At the HSE06 level, the boron–fluorine complex (B_Mg–F_O) in MgO (charge -1, spin 1/2, about Cs symmetry, nucleus: O with 5 Mg at 1.98 to 2.06 Å, 3.24 Å from the atom with the most spin) shows a ¹⁷O principal hyperfine coupling constant (smallest in magnitude) of -7.42 MHz, a ¹⁷O principal hyperfine coupling constant (middle by magnitude) of -7.46 MHz, a ¹⁷O HFC principal value A_ii (greatest in magnitude) of -11.5 MHz and a core-polarization contribution to the ¹⁷O isotropic hyperfine coupling constant of 0.76 MHz.
According to optB86b-vdW, a bilayer of SnSSe (Se-Sn-S from the bottom) on SnSSe (S-Sn-Se from the bottom) in AbC BcA stacking (sites labeled bottom to top, uppercase for anions and lowercase for cations) (remark: not checked against measurements) has a rigid-layer shear (C) mode frequency of 13.8 1/cm and a layer-breathing mode (LBM) frequency for rigid layers of 28.0 1/cm.
According to LDA, the polar Pca2₁ phase of ZrO2 with 6.25 cat.% La and compensating vacancies on 1.56% of O sites (-3% biaxial strain relative to the polar phase's (001) plane, lowest-energy orientation for this phase, one Zr30La2O63 SQS cell) (remark: not checked against measurements) has a shortest cell edge in the pseudocubic setting of 4.890 Å, a b_pc (a_pc ≤ b_pc ≤ c_pc) of 5.082 Å and a longest pseudocubic lattice constant of 5.304 Å.
At the r2SCAN+rVV10 level, polar Pca2₁ orthorhombic ZrO2 (-1% biaxial strain relative to the polar phase's (101) plane, lowest-energy orientation for this phase) (remark: not checked against measurements) shows a shortest cell edge in the pseudocubic setting of 5.010 Å, a b_pc (a_pc ≤ b_pc ≤ c_pc) of 5.079 Å and a longest pseudocubic lattice constant of 5.269 Å.
According to rev-vdW-DF2, subsurface interstitial B under the ferromagnetic Ni(100) surface (1.8 B atoms/nm², most stable site up to 2.15 Å deep) (remark: a host atom moved far off its site) has a lowest of the three vibrational frequencies of B (host atoms fixed) of 426 1/cm, a ν_mid(B) (middle of 3 modes, fixed host) of 525 1/cm and a frequency ν of the stiffest of the three localized B modes with the host held fixed of 641 1/cm.
According to r²SCAN, an O atom (bonded to 2 In and 1 Ga; 2.56 Å from the defect) at interstitial H (charge +1; as a hydroxyl; nearest metals In at 2.5 Å, In at 2.6 Å, In at 2.8 Å, In at 2.9 Å and Ga at 3.1 Å) in amorphous oxide with a metal composition of In:Ga:Zn = 2:3:1 (remark: not checked against measurements; a learned potential made the glass; without the cell's charged background, about 0.2 eV higher per unit of positive charge; with the core hole its sign may differ) has an initial-state O 1s core-level shift (CLS) from the mean O binding energy in the defect-free film of 0.11 eV and a ΔE_B(O 1s, initial state) with respect to the same site in the defect-free cell of 0.12 eV.
According to TASK on r2SCAN+rVV10 geometries, a polar Pca2_1 Hf0.5Zr0.5O2(001) slab between the (0001) faces of two titanium electrodes shorted together (8 cation monolayers, chemically ordered, hcp Ti epitaxially strained to the ferroelectric, atomically sharp interfaces, monodomain, P referenced to the Fm-3m fluorite phase) (remark: not checked against measurements; the film became distorted at an interface) has an out-of-plane internal field E_int in the film (positive if parallel to the polarization) of -3.1 MV/cm.
At the HISS level, an O monovacancy near the interface of SnO(001) capped with amorphous Al2O3 (in a-Al2O3, 4.9 Å from interface 2, site bonded to 3 Al, E_F at the SnO VBM, referenced to molecular O2) (remark: one site in one model; a lower structure may be missing; not checked against measurements) shows a ΔH_f (q = +2) of 5.95 eV.
According to transition-state theory on rev-vdW-DF2//r2SCAN+rVV10, the reaction O-H* + LaCp3 → O-La(C5H5)2* + CpH (first ligand exchange) on hydroxylated hexagonal La2O3(0001), with 10.0 OH per nm² (1.20 nm² cell) (remark: r2SCAN+rVV10 missed its lab check on barriers; a barrierless path may exist; a higher saddle may lie on the way; the products lie above the transition state) has a log₁₀ of the first-order rate constant for reaction from the adsorbed state, in s⁻¹, at 100 °C of 5.5, a log₁₀ of the first-order rate constant for reaction from the adsorbed state, in s⁻¹, at 200 °C of 6.9, a log₁₀ of the first-order rate constant for reaction from the adsorbed state, in s⁻¹, at 300 °C of 7.8 and a log₁₀ of the first-order rate constant for reaction from the adsorbed state, in s⁻¹, at 400 °C of 8.5.
At the RPBE//r2SCAN+rVV10 level, the reaction SrI* + F* → Sr vacancy + SrFI(g) at a top Sr atom (originally bonded to 7 F) on SrF2(111) (1.29 nm² cell) (remark: not checked against measurements) shows an energy cost of releasing the etch product from the surface into the gas phase of 4.64 eV.
According to r2SCAN+rVV10, a surface Ru atom (bonded to 2 H and 9 Ru; level with the adsorbate-free surface's top heavy atom) beside reacted SiH2(NEt2)2 (turned into C8H23N2Si (with H from the slab, on Ru)) on H_fcc/Ru(0001) at θ_H = 1 (surface coverage 0.63 nm⁻²) (remark: other products may be lower) has a d_min(Ru–H) of 1.85 Å, a length of the longest ruthenium–hydrogen bond of 1.87 Å, a minimum bond distance r_min(Ru–Ru) of 2.59 Å and a max. Ru-Ru bond distance of 2.72 Å.
According to LAK on r2SCAN geometries, an In atom (bonded to 6 O; 3.05 Å from the defect) at interstitial H (charge -1; as a hydroxyl; nearest metals Ga at 2.2 Å, Zn at 2.3 Å, In at 2.4 Å, In at 3.0 Å and In at 3.0 Å) in amorphous oxide with a metal composition of In:Ga:Zn = 2:1:1 (remark: such values missed their lab check, which had only other elements; a learned potential made the glass; it may ionize in a larger cell; metals trap two of the electrons, and in HSE06 such forms are almost never as stable as charge +1) has a ¹¹⁵In nuclear quadrupole coupling constant (C_Q) of -141 MHz.
According to r2SCAN with half a core hole, the O atom (of those within 4 Å) whose 1s level changes most at an O vacancy (charge +2) in amorphous indium-gallium oxide (2:1 In:Ga) (remark: such values missed their lab check; a learned potential made the glass; some sites aren't minima in HSE06; some sites include a lasting rearrangement of the glass) has an O K-edge XAS onset energy averaged over 35 sites (at a cross section of 0.25 Mb, broadened by 1 eV, aligned to the experimental ZnO peak) of 531.61 eV, a min E_onset of the O K edge (35 sites, σ_abs = 0.25 Mb, broadening 1 eV, aligned to exp. ZnO peak) of 530.58 eV, an O K-edge XANES onset energy (maximum across 35 sites, 0.25 Mb cross-section criterion, 1 eV broadening, energy scale aligned with the measured ZnO peak) of 532.58 eV, a site-to-site variation in the oxygen K-edge onset (1σ, 35 sites) of 0.56 eV, an O K-edge absorption onset averaged over the 11 sites bonded to 2 In and 1 Ga (0.25 Mb threshold, 1 eV broadening, calibrated to the measured ZnO peak) of 531.47 eV and an O K-edge absorption onset averaged over the 7 sites bonded to 2 In and 2 Ga (0.25 Mb threshold, 1 eV broadening, calibrated to the measured ZnO peak) of 531.92 eV.
According to r2SCAN+rVV10//rev-vdW-DF2, the reaction WOCl4(g) + 2 Zn(C2H5)2(g) → W(s) + 2 ZnCl2(g) + 3/2 C2H4(g) + 2 C2H6(g) + CO(g) + H2(g) (remark: this method missed its lab check, putting depositions too far uphill) has an electronic energy of reaction of -0.09 eV, a Gibbs free energy of reaction at 200 °C and 1 bar partial pressure of each gas of -3.16 eV, a Gibbs free energy of reaction at 300 °C and 1 bar partial pressure of each gas of -3.74 eV and a Gibbs free energy of reaction at 400 °C and 1 bar partial pressure of each gas of -4.30 eV.
According to DD-r2SCAN, lanthanum at the aluminum position (La_Al) in α-Al2O3 (No. 167) (overall spin moment 2 μB when the defect charge is +2, 1 μB when it is +1) (remark: such values missed their lab check) has a Franck–Condon shift d_FC in charge state +2, from the geometry of charge state +1 of 1.36 eV, a S_HR in charge state +2, from the geometry of charge state +1 of 24, a ħω_eff, charge state q = +2, along the +2/+1 configuration coordinate of 46 meV, a Franck–Condon shift d_FC in charge state +1, from the geometry of charge state +2 of 1.95 eV, a S_HR in charge state +1, from the geometry of charge state +2 of 32 and a ħω_eff, charge state q = +1, along the +2/+1 configuration coordinate of 54 meV.
At the DD-r2SCAN level, copper at the gallium position (Cu_Ga) in CuAu-I ordered In0.5Ga0.5As (overall spin moment 1 μB when the defect charge is -1, 0 μB when it is -2) shows a total mass-weighted distortion ΔQ (-1/-2) of 2.13 amu^½ Å and a maximum atomic displacement between charge states -1 and -2 of 0.07 Å.
At the r2SCAN+rVV10//rev-vdW-DF2 level, the reaction Si3H8* → SiH3SiH2SiH2* + H* on Ru/Si-terminated CsCl-type RuSi(110) precovered with 12.3 O per nm² (0.97 nm² cell) (remark: the same calculation in rev-vdW-DF2 missed its lab check on clean surfaces' barriers; the layer has a lower arrangement that the search missed; the surface itself rearranges; counts from the reactant's rearranged layer; the search may have missed a lower arrangement of the layer; may include a further rebuilding of the surface; any barrier to entering the layer is left out) shows a TS energy vs. gas-phase reactant of 0.09 eV.
At the RPA@PBEsol//r2SCAN+rVV10 level, the reaction O(surface) + 2 HF(g) → 2 F(surface) + H2O(g) on SnO2(110) (rutile, initially clean) following 1:2 O-to-F exchange of 1.6 O/nm² (1.29 nm² surface cell) (remark: not checked against measurements; sensitive to the slab's thickness) shows an average ΔE of reaction over the coverage range from zero to the present coverage of -1.92 eV.
According to B3LYP-D4/C-PCM, the fourth intermediate in the aqueous cleavage of the Si-H bond of SiF3-H by HF2⁻ with NH4⁺ (3 further explicit waters, etchant at 1 mol/L, its parts already together, associative path; at this point: adduct) has an internuclear distance of the scissile Si–H bond to the leaving group of 1.494 Å.
According to ωB97M-V/SMD//B3LYP-D4, Ge cluster model GeH2(GeH3)-GeH3 undergoing Ge-Ge oxidation by HO2⁻ in water (no further explicit waters, etchant at 1 mol/L, one-step oxidation) (remark: this method missed its lab check; with so few waters the separated reactants lie too high, so the etchant seems too reactive) has a ΔE_elec of the reactant complex vs. separated reactants of -13.7 kJ mol⁻¹, an electronic energy of the transition state relative to the separated reactants (2 Ge-O bonds form, Ge-Ge breaks and O-O breaks) of 54.6 kJ/mol and an electronic energy of the post-reactive complex measured from the reactants at infinite separation of -367.2 kJ mol⁻¹.
According to PW6B95-D3(BJ)//ωB97X-D3(BJ), the reactant complex of the gas-phase protolysis WHCp2(OH) + H2O → WCp2(OH)2 + H2 (multiplicity: singlet) (remark: not checked against measurements) has an enthalpy change from the free reactants at 298 K of -41.1 kJ mol⁻¹.
At the r2SCAN+rVV10 level, planar-constrained hexagonal h-GaN with 25% of the cations replaced by Mg and 8.33% by W (stress-free, Ga32Mg12W4N48 SQS supercell, one configuration) shows an effective coordination number of N of 3.8 and an average length of bonds to N of 1.985 Å.
According to PBE0-D3(BJ) on r2SCAN+rVV10 geometries, the reaction W-O + H2O → W-OH + H-O of one molecule with one W-O bond in amorphous WO3 network (one typical bond, r = 1.83 Å, θ(W–O–W) = 112°, nearest neighbors of attacked W: 6 O, of leaving O: 2 W) (remark: barely checked against measurements; a learned potential made the glass; its cells are open ones, with large voids; probably about 0.2 eV too low, to judge by coupled cluster on molecules; the search is unsure in glasses with a metal; the attacked bond doesn't fully break) has an E_TS (vs. free gas + empty glass) of 0.55 eV.
At the rev-vdW-DF2 level, SiHCl3* → SiCl3* + H* on F-precovered, Si-terminated tetragonal WSi2(112) (14.5 F/nm²) (surface cell area 1.24 nm²) (remark: this method missed its lab check on clean surfaces' barriers; the surface itself rearranges; the layer rearranges into a lower form than its reference; the layer has a lower arrangement that the search missed; counts from the reactant's rearranged layer; may include a further rebuilding of the surface; the barrier may be too low, as DFT didn't follow the whole path) shows a transition-state energy relative to the adsorbed reactant of 1.75 eV.